| Compound | Symmetry | System | Theory | Result | experimental value |
|---|---|---|---|---|---|
| Sn₂CuAu | Imm2, no. 44 | (100) in-plane biaxial strain of -1.5% | GGA-PBE | energy difference ΔE with respect to the unstrained lattice 3.481 meV atom⁻¹; average in-plane stress (tensile positive) -1.698 GPa | - |
| Co₂Pd₄Si₃ | Amm2, no. 38 | - | PET-OMat-S (machine-learned potential) | GH 62.16 GPa; E_VRH 167.0 GPa | - |
| AlCuAuNi | F-43m, no. 216 | - | PW91 | DOS near EF (about ±0.2 eV) 0.442 states/eV per atom; average electron speed at the Fermi level 7.817 10⁵ m/s | - |
| orthorhombic perovskite TiBaO₃ | - | (010) in-plane biaxial strain of +2% | HSE | calculated VBM–CBM gap 3.65 eV | unstrained TiBaO3 (tetragonal perovskite): band gap 3.2 eV (approximate value) |